DFT results

At the r²SCAN level, a pair made of Hf-site Si and Hf-site Si in monoclinic HfO₂ [P2₁/c] (net spin 0 μB at charge 0 and 1 μB at charge -1) (remark: one charge is never the lowest (negative U); such energies were too low in their lab check) shows a Franck-Condon photoionization energy for electron release from charge -1 of 2.85 eV.